a BrHSTl$_2$(100) slab in P2$_1$/m (12.0 Å thick) was studied in DFT (r2SCAN), where its extent of the slab's atomic coordinates along the surface normal equals 10.96 Å and its minimum interatomic distance equals 1.347 Å.

an AsCoS(010) slab in Pmn2$_1$ (4.5 Å thick) was studied in vdW-DF2 (remark: doubtful: it includes the strain energy of another functional's geometry), where its surface energy per unit area equals 1.26 J/m^2.

Within r²SCAN+rVV10, bismuth substituting for indium (4-fold site) in In$_3$S$_4$ in I4$_1$/amd (substituted fraction x = 1/12) is found to have a density of states within about 0.4 eV of the Fermi energy of 0.291 states/eV per atom.

Within DFT (LDA), a BiSc$_5$Te$_4$(010) slab in Immm (5.8 Å thick) is found to have a work function φ of 4.02 eV.

Cu$_2$GeSe$_4$Zn in I$\bar{4}$ was studied in PET-MAD-S 1.6 (machine-learned potential), where its arithmetic mean of the Voigt and Reuss shear moduli equals 27.15 GPa, its Hill-averaged Young's modulus equals 71.10 GPa, its elastic stiffness coefficient c$_{11}$ equals 84.06 GPa, its elastic stiffness coefficient c$_{12}$ equals 50.95 GPa, its elastic stiffness coefficient c$_{13}$ equals 51.39 GPa and its elastic stiffness coefficient c$_{33}$ equals 83.36 GPa.

Within DD-RSH-CAM, a neutral tellurium-on-selenium antisite defect (site 1 of 2) in ordered ZnSe$_{0.75}$Te$_{0.25}$ in Amm2 (supercell size: 32 atoms) is found to have a calculated largest gap near E$_F$ of 2.255 eV and a calculated occupied-unoccupied gap of 2.255 eV.

Neutral oxygen in an interstitial position in Bi$_4$Sc$_5$Te in I4/m (supercell size: 30 atoms) was studied in hybrid DFT (HSE06), where its density of states within about 0.4 eV of the Fermi energy equals 0.175 states/eV per atom.

Within SCAN+rVV10, antimony substituting for mercury (site 4 of 4) in Hg$_7$STe$_6$ in I$\bar{4}$m2 (substituted fraction x = 1/14) (remark: doubtful: it includes the strain energy of another functional's geometry) is found to have a substitution energy of 1.59 eV.

an AsB$_3$N$_2$(100) slab in I$\bar{4}$m2 (5.7 Å thick) was studied in DFT (r2SCAN), where its average nearest-neighbor distance equals 1.598 Å, its extent of the slab's atomic coordinates along the surface normal equals 4.857 Å and its minimum interatomic distance equals 1.463 Å.

Within DFT (PBEsol), nitrogen substituting for germanium (site 2 of 7) in Ge$_{11}$Sn in R3 (substituted fraction x = 1/44) is found to have a substitution energy of 2.13 eV.

A neutral nitrogen vacancy defect (next to 4 Mo and 2 Ti) in Mo$_2$N$_3$Ti$_2$ in I4/mmm (pure-element reservoirs, 35-atom supercell) was studied in r²SCAN+SOC, where its formation energy E$_f$ equals 2.43 eV.

Within DFT (LDA), a neutral Al vacancy in Cs2NaAlF6 in Fm-3m (40-atom cell, from the pure elements) (remark: doubtful: it includes the strain energy of another functional's geometry) is found to have a formation energy E$_f$ of 17.80 eV.